First-principles data

We ran PBEsol on BeMn3S4 in Cm and found that its transverse elastic wave velocity in the polycrystal is 2.396 km/s and its ΘD (elastic) is 307.4 K.

In the lab, RuSbS (P21/c) shows a density of 7.76 g/cm³ (arsenopyrite type, 298 K, X-ray density). We ran r2SCAN on RuSbS in P21/c and found that its calculated density is 7.627 g cm⁻³, its mean NN distance is 2.413 Å, its a is 6.219 Å, its unit-cell parameter b is 6.159 Å, its cell parameter along the c axis is 6.232 Å and its cell angle beta (conventional cell) is 111.6 degrees.

We ran HSE06 on GaNb in Cmcm (under biaxial strain of -0.5% in the (010) plane) (remark: doubtful: the average over energy may be far from the value at the Fermi level itself, and can even change the other way) and found that its electronic DOS in a window of about ±0.2 eV centered on the Fermi energy is 0.189 states/eV per atom.

When Cs2TeBr3Cl3 in Cm is calculated with r2SCAN (remark: without LO-TO splitting), the top zone-centre optical mode is 254 cm-1.